crystal	case	functional	smallest distance between an sulfur atom and any copper atom [angstrom]	Bader-analysis charge state of the sulfur solute (negative = electrons gained) [e]	normal expansion relative to the clean grain boundary [angstrom]
S-decorated Σ13 [001](510) symmetrical tilt boundary in fcc copper	Cu-site substitution, solute areal density 1.02 nm⁻²	r²SCAN	2.28	-0.78	0.01